Relaxed structures from a DFT study of Al on Si's site next to C on Si's site in SiC (F-43m); 3C polytype

They can include metastable forms, forms that only their symmetry keeps from distorting, and reference structures, such as a clean host or a free molecule. Many lattices were held, and may come from another functional. Learned potentials proposed many of the starting structures, and made any amorphous part.

A supercell with the defect (1 Al, 109 C and 106 Si atoms, net moment 1 μB), relaxed in HSE06:
216
Lattice="0 13.0701 0 -13.0701 0 0 0 0 13.0701" pbc="T T T"
Al -0.027 0.032 0.027
Si -6.538 6.533 -0.001
Si -8.71 8.713 0.005
Si -4.361 8.711 -0.001
Si -6.535 10.893 -0.001
Si -2.184 10.894 0.01
C -11.917 1.121 1.13
C -7.649 1.086 1.062
C -3.265 1.086 1.087
C -9.796 3.25 1.06
C -5.45 3.264 1.084
C -1.085 3.26 1.085
C -11.98 5.444 1.085
C -7.627 5.444 1.084
C -3.265 5.445 1.086
C -9.804 7.627 1.087
C -5.449 7.62 1.087
C -1.083 7.633 1.083
C -11.976 9.84 1.062
C -7.623 9.803 1.091
C -3.278 9.793 1.086
C -1.127 11.924 1.127
C -9.791 11.987 1.099
C -5.448 11.981 1.087
Si -10.882 0.011 2.191
Si -6.546 -0.001 2.166
Si -13.059 2.174 2.178
Si -8.718 2.175 2.17
Si -4.356 2.175 2.173
Si -10.891 4.344 2.164
Si -6.537 4.355 2.175
Si -2.174 4.352 2.174
Si -13.067 6.537 2.173
Si -8.715 6.534 2.176
Si -4.356 6.533 2.177
Si -10.89 8.729 2.167
Si -6.535 8.712 2.179
Si -2.178 8.715 2.178
Si -8.708 10.893 2.183
Si -4.359 10.89 2.179
Si -0.011 10.894 2.184
Si -2.18 13.058 2.18
C -9.788 1.089 3.281
C -5.452 1.089 3.262
C -1.087 1.086 3.265
C -11.977 3.271 3.272
C -7.627 3.265 3.263
C -3.266 3.265 3.265
C -9.803 5.441 3.261
C -5.446 5.444 3.266
C -1.086 5.445 3.265
C -11.979 7.632 3.26
C -7.627 7.624 3.268
C -3.268 7.622 3.267
C -9.802 9.806 3.267
C -5.449 9.801 3.27
C -1.086 9.792 3.278
C -11.979 11.981 3.269
C -7.623 11.982 3.269
C -3.278 11.979 3.278
Si -13.068 0 4.356
Si -8.709 0.002 4.362
Si -4.363 0 4.362
Si -10.888 2.178 4.358
Si -6.536 2.178 4.355
Si -2.174 2.175 4.356
Si -13.067 4.356 4.359
Si -8.715 4.355 4.355
Si -4.355 4.355 4.355
Si -10.891 6.536 4.355
Si -6.536 6.534 4.357
Si -2.177 6.533 4.356
Si -8.715 8.716 4.358
Si -4.358 8.712 4.357
Si 0.001 8.711 4.361
Si -10.893 10.895 4.357
Si -6.537 10.893 4.359
Si -2.179 10.89 4.359
C -11.978 1.089 5.446
C -9.801 3.269 5.449
C -5.445 3.267 5.445
C -1.084 3.264 5.45
C -7.626 5.447 5.446
C -3.266 5.444 5.446
C -5.448 7.625 5.447
C -1.088 7.62 5.449
C -11.979 9.804 5.448
C -3.27 9.801 5.448
C -9.801 11.982 5.448
C -1.088 11.981 5.447
C -7.623 1.09 5.45
C -3.262 1.089 5.452
C -11.978 5.443 5.453
C -9.804 7.631 5.452
C -7.629 9.806 5.451
C -5.456 11.982 5.456
Si -10.89 0.002 6.534
Si -6.547 0.004 6.547
Si -2.166 -0.001 6.546
Si -13.063 2.174 6.543
Si -8.712 2.181 6.535
Si -4.355 2.178 6.536
Si -10.888 4.346 6.547
Si -6.535 4.358 6.535
Si -2.176 4.355 6.537
Si -8.715 6.537 6.537
Si -4.357 6.534 6.536
Si 0.001 6.533 6.538
Si -10.893 8.726 6.546
Si -6.538 8.715 6.537
Si -2.18 8.712 6.535
Si -8.718 10.898 6.543
Si -4.36 10.893 6.537
Si 0 10.893 6.534
C -9.799 1.092 7.621
C -5.45 1.09 7.622
C -1.062 1.086 7.649
C -11.974 3.243 7.649
C -7.624 3.27 7.624
C -3.263 3.265 7.626
C -9.803 5.447 7.627
C -5.446 5.447 7.626
C -1.084 5.444 7.627
C -11.979 7.627 7.628
C -7.629 7.63 7.629
C -3.268 7.624 7.627
C -9.806 9.828 7.648
C -5.451 9.806 7.629
C -1.091 9.803 7.623
C -11.98 11.981 7.621
C -7.648 11.985 7.648
C -3.269 11.982 7.623
Si -8.739 0.021 8.739
Si -4.362 0.002 8.708
Si -10.875 2.143 8.748
Si -6.536 2.181 8.712
Si -2.17 2.175 8.717
Si -13.064 4.351 8.716
Si -8.714 4.356 8.714
Si -4.355 4.355 8.715
Si -10.892 6.535 8.716
Si -6.537 6.537 8.715
Si -2.176 6.534 8.715
Si -8.72 8.723 8.719
Si -4.359 8.716 8.715
Si -0.005 8.713 8.71
Si -10.903 10.931 8.741
Si -6.543 10.898 8.718
Si -2.183 10.893 8.708
Si -13.031 13.059 8.745
C -7.621 1.092 9.799
C -3.281 1.089 9.788
C -1.06 3.25 9.796
C -9.801 3.269 9.801
C -5.449 3.269 9.801
C -11.979 5.446 9.803
C -7.628 5.446 9.803
C -3.261 5.441 9.803
C -9.804 7.628 9.804
C -5.452 7.631 9.804
C -1.087 7.627 9.804
C -11.977 9.803 9.796
C -7.649 9.828 9.806
C -3.267 9.806 9.802
C -5.448 11.982 9.801
C -1.099 11.987 9.791
C -11.851 0.964 9.918
C -9.904 12.097 9.904
C -10.877 0.007 10.877
Si -6.534 0.002 10.89
Si -2.191 0.011 10.882
Si -13.039 2.141 10.9
Si -8.748 2.143 10.875
Si -4.358 2.178 10.887
Si -6.547 4.346 10.888
Si -2.164 4.344 10.891
Si -10.892 4.352 10.892
Si -13.068 6.535 10.892
Si -8.716 6.535 10.892
Si -4.355 6.536 10.891
Si -10.893 8.716 10.893
Si -6.546 8.726 10.893
Si -2.167 8.729 10.889
Si -13.057 10.933 10.855
Si -8.741 10.931 10.903
Si -4.358 10.895 10.893
C -11.739 12.051 11.739
C -9.918 0.964 11.85
C -1.131 1.121 11.917
C -5.447 1.089 11.978
C -7.649 3.243 11.974
C -11.979 3.263 11.979
C -3.272 3.271 11.977
C -9.804 5.446 11.979
C -5.454 5.443 11.977
C -1.085 5.444 11.979
C -11.98 7.629 11.98
C -7.628 7.627 11.979
C -3.26 7.632 11.979
C -9.796 9.803 11.977
C -5.449 9.804 11.979
C -1.062 9.84 11.976
C -7.622 11.981 11.98
C -3.269 11.981 11.978
Si -10.901 2.141 13.039
Si -8.746 13.059 13.031
Si -4.356 0 13.068
Si -6.543 2.174 13.063
Si -2.178 2.174 13.058
Si -13.067 4.351 13.067
Si -8.716 4.351 13.064
Si -4.359 4.356 13.067
Si -10.892 6.535 13.068
Si -2.173 6.537 13.067
Si -13.063 8.729 13.063
Si -10.855 10.933 13.056
